Calculations on tetragonal (P42/nmc) Hf0.75Zr0.25O2 with Ca on 3.12% of the cation sites and compensating vacancies on 1.56% of the O sites (stress-free, one quasi-random Hf23Zr8CaO63 cell) with HSE06 on r2SCAN+rVV10 geometries (remark: not checked against measurements) yield a highest occupied state relative to that of the ferroelectric Pca2_1 phase (anion alignment) of -0.06 eV and a conduction band minimum relative to that of the polar Pca21 phase (aligned at the anions) of 0.72 eV.
Calculations on the etch reaction MnCl2(s) + 2 SMe2(g) → MnCl2(SMe2)2(g) of bulk crystalline MnCl2 (R-3m) with r2SCAN+rVV10 yield an overall reaction energy per atom removed of 0.39 eV.
Calculations on an O atom (bonded to 1 In and 3 Zn; 3.84 Å from the defect) at an O vacancy with one H 3.4 Å away (charge -1; as H on metal; the missing O was bonded to 4 Zn; the metals nearest to the vacant site are In at 1.8 Å, Zn at 1.9 Å, Zn at 1.9 Å, Zn at 2.7 Å and Zn at 3.1 Å) in non-crystalline In-Zn oxide of metal composition In:Zn = 1:3 with DFT (r2SCAN) (remark: such values missed their lab check; a learned potential made the glass; it may ionize in a larger cell; metals trap two of the electrons, and in HSE06 such forms are almost never as stable as charge +1) yield a C_Q(¹⁷O) of 3.02 MHz and an asymmetry η_Q of the quadrupole coupling tensor of 0.10.
Calculations on InAlP2 (P-4m2) with Te on 3.12% of the P sites (6.8×10²⁰ cm⁻³) (ordered alloy, periodic array of neutral dopants, at the undoped r2SCAN lattice, no spin-orbit coupling) with LAK on r2SCAN geometries (remark: the same calculation in HSE06 missed its lab check) yield a theoretical change in the gap between the host-like VBM and CBM on doping of -0.029 eV.
Calculations on the cleavage of the In–O bond by HF in water for the In(OH)2(H2O)-OIn(OH)2(H2O) cluster model of In2O3 (with 3 extra explicit water molecules and 1 M etchant, route where the new group first attaches to the metal) with ωB97M-V/C-PCM//B3LYP-D4 (remark: this method missed its lab check; includes the metal's uptake of water; the metal may hold too few waters; forms with a further bridge, which can be much lower, were left out) yield a Gibbs free energy of the reactant complex relative to the separated reactants at 25 °C of -92.6 kJ/mol, an activation free energy from the separated reactants to the first transition state (In–F bond formation) at 25 °C of -64.8 kJ/mol, a ΔG_TS2 relative to the free reactants (In-O breaking, T = 25 °C) of -70.6 kJ/mol and a ΔG of the product complex vs. separated reactants (25 °C) of -81.0 kJ/mol.
Calculations on the open step along [11-2] on the Ti-ended (111) surface of TiN (Fm-3m) (unreconstructed, one layer high, from the vicinal (153) surface with terraces 4.5 Å wide, second lowest-energy edge termination in PBEsol at midway chemical potentials, whose least coordinated atom is Ti with 2 neighbours, stoichiometric, for the Ti atom with 5 neighbours within 2.53 Å) with DFT-PBEsol yield an outward relaxation perpendicular to the vicinal surface relative to the bulk-terminated position of -0.03 Å, a mean bond strain with respect to the bulk crystal of -0.1 % and a centroid of the occupied d-projected DOS with respect to E_F of -3.13 eV.
Calculations on the second transition state in the aqueous cleavage of the Si-H bond of Si(SiH3)3-H (a cluster model of silicon) by water (helped by F⁻) (3 further explicit waters, etchant at 1 mol/L, associative path; at this point: Si-H breaks and H transfer) with B3LYP-D4/C-PCM yield an imaginary frequency magnitude of 101 cm-1.
With optB88-vdW//rev-vdW-DF2, we obtain for the reaction SiCl2F* → SiCl2* + F* on Si/Ti-terminated C54-TiSi2(131) (axes a < b < c) (remark: the same calculation in rev-vdW-DF2 missed its lab check; no saddle, as the path falls straight to the products; further bonds break past the saddle) an energy barrier of the proposed pathway from the adsorbed reactant of 0.20 eV.
Calculations on an ordered monolayer of the amine C8H19N (R-NH2 → RNH2*, R = octyl) on uncoated beta-Mo2N(001) with optB88-vdW on rev-vdW-DF2 geometries (remark: not checked against measurements; r2SCAN+rVV10's magnetism here may be an artefact; the uncoated surface has a lower, rebuilt form; a small difference, which magnifies errors) yield a reaction energy per additional molecule as coverage goes from 3.69 to 5.54 nm⁻² (negative if favourable) of -1.7 eV.
With RPBE on r2SCAN geometries, we obtain for vacancy-mediated migration of Re in ZrSi2 (Cmcm) (Zr-site substitution with a V_Zr partner, c < a < b setting) (remark: not checked against measurements) an impurity–vacancy binding energy (positive if attractive) of 0.38 eV.
Calculations on the reaction AlH(CH3)2* → AlH(CH3)* + CH3* on Al/Ni-terminated NiAl(110) precovered with 2.4 dmap per nm² (1.64 nm² cell, dmap: 1-dimethylamino-2-propoxide) with r2SCAN+rVV10//rev-vdW-DF2 (remark: the same calculation in rev-vdW-DF2 missed its lab check on clean surfaces' barriers; the layer has a lower arrangement that the search missed; it binds differently on the clean surface; the clean surface's cell may differ in width) yield a change in transition-state energy from the clean surface, with both energies relative to the gas of 0.59 eV.
Calculations on a Cr atom occupying a Si lattice site (Cr(Si)) in NiSi2 (Fm-3m) with optB86b-vdW on r2SCAN geometries (remark: not checked against measurements) yield a dissolution energy of Cr with elemental bulk Cr and Si as reference states of 0.49 eV.
Calculations on the etch step (*NH)2(*O)SiF + HF(g) + HF(g) → (*NH)(*O)SiF2 + *NH2 + HF(g) (HF breaking the Si-N back bond, with a second HF as the proton's relay) on amorphous Si2N2O surface with 1.7 NH2/nm², 3.4 OH/nm² and 3.4 NH/nm² (Si site with initial bond lengths Si–F 1.59 Å, Si–O 1.64 Å, Si–N 1.69 and 1.71 Å, 1.71 Å bond cleaved, 1.18 nm² cell) with rev-vdW-DF2//r2SCAN+rVV10 (remark: r2SCAN+rVV10 missed its lab check on barriers; a higher saddle may lie on the way; a proton is already shared or passed in the adsorbed state; its edge-sharing tetrahedra may be unusually reactive; one patch of a glass that a learned potential made; one site of one small amorphous model; the saddle covers only a later part of the step; the saddle covers only part of the step; the surface is metastable, as it has a lower form) yield an intrinsic activation barrier (referenced to the adsorbed reactants) of 0.81 eV.
Calculations on the band of the Si-O stretch of OH bonded to Si (the 3rd highest in wavenumber of 3 such; one mode per cell) at the reacting site after the step O-H* + Si(nPr)(OMe)3 → O-Si(OMe)3* + C3H8 on SiO2(101) (α-cristobalite, 4.9 single silanols/nm²) (lateral cell size 1.6 nm²) with rev-vdW-DF2 (remark: the product may have lower forms) yield an average bond length for the stretching mode of 1.645 Å.
Calculations on a Nb atom occupying a Hf lattice site complexed with an Y atom occupying a Hf lattice site (Nb(Hf)–Y(Hf)) in m-HfO2 (minimum-energy configuration at every charge state) with hybrid DFT (HSE06) (remark: not checked against measurements) yield a ΔE_f (q = 0) at a hydrostatic volume change ΔV/V_0 = -1.5% of 54 meV, a ΔE_f (q = 0) at a hydrostatic volume change ΔV/V_0 = +1.5% of -63 meV, a change in defect formation energy at -2% biaxial strain in the (001) plane for charge state 0 of 75 meV, a change in defect formation energy at +2% biaxial strain in the (001) plane for charge state 0 of -105 meV, a strain-induced shift in formation energy for charge state q = 0, uniaxial stress along [100], ε = -1% of 14 meV and a strain-induced shift in formation energy for charge state q = 0, uniaxial stress along [100], ε = +1% of -18 meV.
With RPBE on rescaled r2SCAN geometries, we obtain for a free-standing [100] NW (diameter 1.34 nm) of Al3Ru2 (I4/mmm) (32 atoms per unit cell, composition Al19Ru13) (remark: this method missed its lab check on elements' work functions) a workfunction ϕ of 4.18 eV.
Calculations on a shorted capacitor of polar (Pca21) Hf0.5Zr0.5O2 (001) on Ti-ended TiN(111) and under Au(111) (8 cation planes thick, ordered alloy, rock-salt TiN and fcc Au strained to fit the film, abrupt single-domain model, polarization counted from cubic fluorite, polarized away from the top interface) with r2SCAN+rVV10 (remark: not checked against measurements; the film became distorted at an interface) yield a normalized out-of-plane polarization P/P_bulk in the middle of the film of 64 %.
Calculations on magnesium-doped Hf0.5Zr0.5O2 in the polar Pca2_1 phase, Mg on 6.25% of cation sites with compensating V_O on 3.12% of O sites (Hf15Zr15Mg2O62 SQS (one configuration), (111) film strained biaxially by -2%, collective polarization reversal, o-t-o path) with DFT (r2SCAN) (remark: the same calculation in r2SCAN+rVV10 missed its lab check; the tetragonal structure is distorted; real films switch at far lower fields) yield an E_c,int from the path's maximum slope, forward direction of 8.7 MV/cm and a backward intrinsic coercive field (maximum-slope estimate from the switching path) of 7.6 MV/cm.
Calculations on the gas-phase dissociative ionization e⁻ + CoCp(CO)(CNMe) → CoCp(CNMe) + CO⁺ + 2 e⁻ (CNMe: methyl isocyanide) with B2GP-PLYP-D3(BJ)//ωB97X-D3(BJ) (remark: not checked against measurements) yield a thermochemical threshold at 0 K of 16.38 eV.
Calculations on the product complex for the gas-phase ligand-exchange reaction ReCl5 + Zn(C2H5)2 → Re(C2H5)Cl4 + Zn(C2H5)Cl (triplet state) with ωB97M-V//ωB97X-D3(BJ) (remark: not checked against measurements; strong spin-orbit coupling is left out) yield an enthalpy relative to the separated reactants at 298 K of -204.4 kJ/mol.
Calculations on an In atom (bonded to 6 O and 1 H; to 6 O without the defect; 2.14 Å from the defect) at an O vacancy holding one H (charge +1; as H on metal; the missing O was bonded to 3 In and 1 Ga; nearest metals In at 2.1 Å, Ga at 2.2 Å, In at 2.2 Å, In at 2.5 Å and In at 3.4 Å) in non-crystalline In-Ga oxide of metal composition In:Ga = 3:1 with DFT (r2SCAN) (remark: such values missed their lab check, which had only other elements; a learned potential made the glass) yield a ¹¹⁵In C_Q of 122 MHz and an asymmetry η_Q of the quadrupole coupling tensor of 0.76.
Calculations on a P atom occupying a Si lattice site complexed with a Si vacancy defect (P(Si)–v(Si)) in zircon (ZrSiO4) (charge 0, spin 1/2, about Cs symmetry, nucleus: Si with 4 O at 1.62 to 1.64 Å, 3.38 Å from the atom with the most spin) with r2SCAN on HSE06 geometries yield a net spin within the atom's Voronoi cell of 0.000 electrons.
With hybrid DFT (HSE06), we obtain for amorphous In-Ta oxide (In:Ta = 5:1) (remark: a learned potential made the glass; not checked against measurements) a ⟨m_e*⟩ of 0.294 m0.
Calculations on the recoil ejection of O from the surface of bare tetragonal SrTiO3(001), TiO2-ended (kick along the outward normal to the O atom, which has 2 O-Sr and 2 O-Ti bonds to the surface and is outermost, 1.21 nm² cell at 0 K, one trajectory after a recoil of 10.23 eV) with r2SCAN molecular dynamics yield a height of the O atom above its initial position at 54.08 fs of 3.57 Å and a height of the O atom above its initial position at 69.53 fs of 4.04 Å.
Calculations on the reaction Zn-O + H2 → Zn-H + H-O of one molecule with one Zn-O bond in ZnSnO3 glass (local environment of one typical 2.07 Å bond: 4 O around the attacked Zn, 3 Zn and 1 Sn around the departing O, with angles of 80°, 109° and 125° to the bond at the latter) with r2SCAN+rVV10 (remark: this method missed its lab check on reaction energies; a learned potential made the glass; other bonds change too; the search is unsure in glasses with a metal; reducing the cations instead may be far more favourable; the energy may include a settling of the glass) yield a Gibbs free energy of reaction at 25 °C with each gas at 1 bar of 2.07 eV, a Gibbs free energy of reaction at 400 °C with each gas at 1 bar of 2.55 eV and a Gibbs free energy of reaction at 900 °C with each gas at 1 bar of 3.20 eV.
Calculations on an O vacancy near the interface of amorphous ZrO2 on amorphous Al2O3 (1.8 Å into the amorphous ZrO2 from interface 1, total charge 0, reaction: the O vacancy + H2 → 2 H on its cations) with RPBE (remark: one path at one site in one model; not checked against measurements) yield an E_FS relative to neutral site + H2(g) of -0.28 eV.
With LAK on r2SCAN geometries, we obtain for an O atom (neighbours Ga at 1.90 Å (which has 4 O), Ga at 2.02 Å (5 O), Zn at 2.06 Å (4 O), Zn at 2.12 Å (4 O); 3.36 Å from the defect) at an O vacancy (charge +2; the missing O was bonded to 1 Ga and 2 Zn; nearest metals Zn at 1.8 Å, Zn at 1.8 Å, Ga at 2.9 Å, Zn at 3.1 Å and Zn at 3.5 Å) in non-crystalline Ga-Zn oxide of metal composition Ga:Zn = 1:5 (remark: such values missed their lab check; a learned potential made the glass) a C_Q(¹⁷O) of 3.03 MHz and an asymmetry η_Q of the quadrupole coupling tensor of 0.55.
Calculations on an Al atom occupying a Ga lattice site complexed with a Ca atom occupying a Ga lattice site (Al(Ga)–Ca(Ga)) in monoclinic Ga2O3 (charge 0, spin 1/2, on the Ga site with 6 O at a mean 2.00 Å and the Ga site with 6 O at a mean 2.00 Å, about C1 symmetry, nucleus: Ga with 4 O at 1.79 to 1.88 Å, 3.37 Å from the atom with the most spin) with PBEsol on HSE06 geometries yield a ⁶⁹Ga nuclear quadrupole coupling eQV_zz/h of 23.0 MHz and a net spin within the atom's Voronoi cell of -0.002 electrons.
Calculations on the gas-phase addition of HCOOH to MoO2Br2 to form MoO(HCOO)(OH)Br2 with r2SCAN-D4//ωB97X-D3(BJ) (remark: not checked against measurements) yield a 298 K activation enthalpy for the singlet channel measured from the separated-reactant asymptote of -1.5 kJ/mol.
With B2GP-PLYP-D3(BJ)//ωB97X-D3(BJ), we obtain for the gas-phase dissociative ionization e⁻ + MnCp(CO)2(NH3) → Mn(CO)2(NH3) + Cp⁺ + 2 e⁻ (remark: not checked against measurements; the double hybrid and the other functionals disagree) a thermochemical threshold at 0 K of 13.60 eV.
Calculations on an In atom (bonded to 6 O; 2.72 Å from the defect) at interstitial H (charge -1; as a hydroxyl; nearest metals Ga at 2.4 Å, In at 2.7 Å, Ga at 3.0 Å, Ga at 3.3 Å and Ga at 3.4 Å) in a-InGaZnO (In:Ga:Zn = 1:4:1) with DFT (r2SCAN) (remark: such values missed their lab check, which had only other elements; a learned potential made the glass; metals trap two of the electrons, and in HSE06 such forms are almost never as stable as charge +1; includes a lasting rearrangement of the glass) yield a ¹¹⁵In C_Q of 147 MHz and an asymmetry η_Q of the quadrupole coupling tensor of 0.49.
With PBEsol on r2SCAN geometries, we obtain for a vanadium atom occupying an Al lattice site in AlTa2C (P6_3/mmc) (remark: not checked against measurements) a dissolution energy of V with elemental bulk V and Al as reference states of 1.16 eV.